With ωB97M-V//ωB97X-D3(BJ), we obtain for gaseous NiCl2(py) (name: dichloro(pyridine)nickel) (remark: the singlet is spin-contaminated, so the true gap is probably about twice this) an electronic energy of the singlet relative to the triplet of 0.53 eV.